Simulation summary

| compound | space group | system | method | r2SCAN Ziman electron-phonon resistivity at 77 K, SOC-corrected where applicable [micro-ohm cm] |
|---|---|---|---|---|
| Sn3Lu5O | P63/mcm, hexagonal | spin-orbit: if heavy | the Boltzmann equation for a metal (r2SCAN, scaled by Ziman's formula, with PBEsol's spin-orbit correction) | 19.24 |